{"compound": "(101̄) V₂S₃ surface", "space_group": "#11", "method": "r2SCAN+rVV10", "semi-local DFT electron affinity (EA) [eV]": 5.07, "VBM depth below vacuum (semi-local functional) [eV]": 5.30}
{"compound": "Ag2MgSiSe3S", "space_group": "Cm", "system": "(001) surface", "method": "r2SCAN+rVV10", "semi-local DFT electron affinity (EA) [eV]": 3.74, "VBM depth below vacuum (semi-local functional) [eV]": 5.09}